First-principles data

According to r²SCAN, monoclinic Re2NaKO8 (C2/m, monoclinic) has an E_above_hull of 50 meV/atom, a cohesive energy of 5.28 eV/atom, a crystal density of 4.70 g/cc and a formation energy with SOC of -1.957 eV/atom. According to r²SCAN, YMgPt2P2 (P63/mmc) has an average atomic basin volume of yttrium from Bader analysis of 14.3 Å3, an average atomic basin volume of magnesium from Bader analysis of 5.7 Å3, an average atomic basin volume of platinum from Bader analysis of 23.7 Å3 and an average atomic basin volume of phosphorus from Bader analysis of 19.0 Å3.